{"formula": "zinc-blende SiGe", "xc": "RPA@r2SCAN", "ΔE relative to the P4322 configuration [meV atom⁻¹]": -0.571}